First-principles data

Ca₂Y₆SbSe₇ (space group No. 225) by r2SCAN -> shear modulus μ 45 GPa, modulus of elasticity 113 GPa
Cu₃Al (100) surface (space group No. 59) by r2SCAN -> work function φ 4.89 eV